C2H5Cl3O in Pca21 was studied in r2SCAN+rVV10, where its mean on site force constant (C) equals 660 N/m, its mean on site force constant (H) equals 232 N/m, its mean on site force constant (O) equals 486 N/m and its mean on site force constant (Cl) equals 139 N/m.
AgLaOS in P4bm was studied in DFT-r2SCAN, where its rms displacement at 298 K (S, c) equals 0.100 Å and its rms displacement at 298 K (S, perpendicular to c) equals 0.108 Å.
Within DFT-r2SCAN, Na2Ca3Si3O10 in C2/c (at 600 K) is found to have a cubic forces at classical thermal displacements percent of harmonic of 20, a four phonon percent of heat carrying phonons scattering of 13 and a tunnelling percent of conductivity of 33.
Within DFT-r2SCAN, Li4SeO5 in C2/c (at 300 kelvin) is found to have a frequency below which heat is carried in 100 nm grains (50%) of 91 cm-1 and a frequency below which heat is carried in 100 nm grains (90%) of 201 cm-1.